Simulation summary

HfZrO4 (HZO) [Pc], C at the O position (C(O)), on the O site with 2 Hf + 2 Zr neighbours at a mean 2.19 Å, net spin 1 μB at charge +3 and 0 μB at charge +2 | DFT-HSE06 (remark: it has rearranged away from the named sites; the host also self-traps holes; such values missed their lab check) | emission linewidth at 0 K for hole capture by the +2 charge state 0.51 eV
AlN (aluminum nitride), P at the Al position (P(Al)), net spin 1 μB at charge -3 and 0 μB at charge -4 | HISS (remark: one charge is never the lowest (negative U); an unsure charge correction; such values missed their lab check) | emission linewidth at 0 K for hole capture by the -4 charge state 0.56 eV